Compound  Space group  Functional  E_f [eV atom⁻¹]
C12H8CdN2O3S2  P-1  r2SCAN+rVV10  -0.2
Sr2SeF2  I4/mmm  r2SCAN  -3.4
La12MgIn3  P4/mmm  r2SCAN  -0.3
ZnTaTi2  P4/mmm  r2SCAN  -0.1
C10H14O5  Cc  r2SCAN+rVV10  -0.4
RuFeLa  Imma  r2SCAN  -0.1
PdIr4La8  C2/m  r2SCAN  -0.7
SnCeNa2I8  P2/m  r2SCAN+rVV10  -1.1
UHo2Tl2Se6  C2/m  r2SCAN+rVV10  -1.6
SnRhMg3  Cmcm  r2SCAN  -0.4
BaCs2I4  C2/m  r2SCAN+rVV10  -1.9
IrRhMg6  Pmm2  r2SCAN  -0.3
Ca5C4S  Cm  r2SCAN  -0.6
Be2CuCl6  C2/c  r2SCAN+rVV10  -1.4
CaAu4As2  R-3m  r2SCAN  -0.3
Eu(OH)2Cl  P21/m  r2SCAN  -2.0